DFT-HSE06 run on Y2SiSe(10-10) surface [R-3m], film thickness 4.7 Å (remark: doubtful: it includes the strain energy of another functional's geometry) finished: E_surf = 1.17 J/m2
HSE06+D3 run on TeSe2 [R-3m], two-dimensional structure, 5-layer-thick film finished: cleaving energy = 0.25 J/m2
DFT-r2SCAN run on SnZn4GeO8 [I-4m2], zinc-site aluminum (Al(Zn)), 1 of 8 replaced finished: substitutional energy = -2.79 eV
vdW-DF-cx run on Ag2Pd9Mo [P4/mmm] finished: mean density of states in a window of roughly ±0.4 eV centred on EF = 1.023 states/eV per atom
DFT-r2SCAN run on zinc blende GaP, gallium-site chromium (Cr(Ga)), 1 of 27 replaced finished: cell parameter a = 5.452 Å, mean distance between the dopant and its 4 nearest neighbours = 2.351 Å, change in average atomic volume = 0.004 %
DFT-PBEsol run on marcasite-type OsTe2(100) surface, film thickness 5.3 Å finished: E_surf = 1.82 J/m2
DFT-PBEsol run on Lu2Ge2O7 [C2/m], oxygen-site nitrogen (N(O)) (site 3 of 3), 1 of 21 replaced finished: total spin magnetic moment of the cell = 1 μB, highest spin magnetic moment among all atomic sites = 0.612 μB
r2SCAN+rVV10 run on GaCo2Hf [P63/mmc], hafnium-site tungsten (W(Hf)), 12.5% W doping finished: mean density of states in a window of roughly ±0.4 eV centred on EF = 0.998 states/eV per atom
DFT-r2SCAN run on AgIr2Mg6(11-20) surface [P-3m1], film thickness 6.8 Å finished: work function φ = 4.00 eV
DFT-r2SCAN run on CdF2 [P42/mnm], (110) surface, 18.1 Å film finished: E_surf = 0.52 J/m2
DFT-PBEsol run on PdNiSn4 [P4/mmm] finished: average volume per atom = 21.1 A^3/atom
DFT (LDA) run on SnGeS2Se2 [P222] (remark: doubtful: it includes the strain energy of another functional's geometry) finished: ΔH_mix relative to SnSSe (Pccm) and GeSSe (Pccm) = 1.899 meV atom⁻¹
BEEF-vdW run on Ni6Au2Pd3Mn [Pmm2] (remark: doubtful: it includes the strain energy of another functional's geometry) finished: ΔH_mix relative to MnPd5Ni6 (Pmm2) and MnAu5Ni6 (Pmm2) = -0.199 meV atom⁻¹
DFT-r2SCAN run on Ba2SrFeO6 [I4/m], (100) surface, 8.8 Å film finished: highest spin magnetic moment among all atomic sites = 2.537 μB
DFT-HSE06 run on Ca2SnTe3 [P-3m1] finished: theoretical smallest valence-to-conduction band gap at the same k-point = 1.771 eV
r2SCAN+rVV10 run on AlBaBO3F2 [P63/m], neutral vacant oxygen site (Va(O)), 48 atoms per supercell, pure elements as reference finished: E_f = 6.60 eV
TM run on VMo3S6Se2 [P-6m2], neutral vacant selenium site (Va(Se)), 36-atom supercell (remark: doubtful: the moment doesn't fit the electron count, so bands are partly filled on this k-mesh) finished: total spin magnetic moment of the cell = 0.510 μB, highest spin magnetic moment among all atomic sites = 0.152 μB
DFT-r2SCAN run on chalcopyrite GaCuSe2 [I-42d], gallium-site aluminum (Al(Ga)), 1 of 8 replaced finished: cell parameter a = 5.611 Å, lattice constant c = 11.08 Å, mean distance between the dopant and its 4 nearest neighbours = 2.407 Å, change in average atomic volume = -0.117 %
r2SCAN+SOC run on Nb4AlSiC2 [P-6m2], In substituting for Si, 1 in 4 finished: mean density of states in a window of roughly ±0.4 eV centred on EF = 0.386 states/eV per atom
optPBE-vdW run on Bi2Pt2O7 [Fd-3m], As substituting for Bi, 1 in 8 finished: theoretical widest DOS gap near the Fermi level EF = 0.669 eV, theoretical energy separation between the highest filled and lowest empty states = 0.669 eV
DFT-PBEsol run on SbGaO2Se [P4mm] finished: bulk modulus K = 104 GPa
DFT-PBEsol run on CuCa2O3 [Immm], copper-site germanium (Ge(Cu)), 1 of 5 replaced finished: mean density of states in a window of roughly ±0.4 eV centred on EF = 0.178 states/eV per atom
vdW-DF-cx run on SnCdK2S4 [I-42m] finished: direction-averaged hole mass mh (harmonic mean) = 1.155 mₑ
HISS run on Zr4AuGa [P4/mcc], neutral Zr vacancy, 24-atom cell finished: mean density of states in a window of roughly ±0.4 eV centred on EF = 0.779 states/eV per atom
r2SCAN+rVV10 run on Ga2ZnO4 [Imma], zinc-site magnesium (Mg(Zn)), 1 of 4 replaced finished: theoretical widest DOS gap near the Fermi level EF = 2.217 eV, theoretical energy separation between the highest filled and lowest empty states = 2.217 eV
GW (G0W0@r2SCAN) run on 2H beta-CuCNS, copper-site rhodium (Rh(Cu)), 5.56% Rh doping finished: theoretical energy separation between the highest filled and lowest empty states = 1.570 eV
r2SCAN+SOC run on Al2AuPtCa [P4/nmm], neutral vacant calcium site (Va(Ca)), 30-atom supercell finished: mean density of states in a window of roughly ±0.4 eV centred on EF = 0.464 states/eV per atom
OFR2 run on Al7Ag2La2Sr [C2/m], neutral hydrogen interstitial defect (H(i)), 36 atoms per supercell, pure elements as reference (remark: doubtful: it includes the strain energy of another functional's geometry) finished: E_f = 0.00 eV
DFT-HSE06 run on YK3Cl6 [R-3], neutral neon interstitial defect (Ne(i)), 30 atoms per supercell, pure elements as reference (remark: doubtful: it includes the strain energy of another functional's geometry) finished: E_f = 0.24 eV
DFT-PBEsol run on TlRb2Br3(010) surface [Immm], film thickness 10.1 Å finished: theoretical VBM–CBM gap = 3.73 eV
DFT-PBEsol run on InRhRuTi [F-43m], neutral titanium on the indium site (Ti(In)), 32 atoms per supercell, pure elements as reference finished: E_f = -0.90 eV
vdW-DF-cx run on Ag2CaSr2 [P4/mbm] finished: mean density of states in a window of roughly ±0.4 eV centred on EF = 0.629 states/eV per atom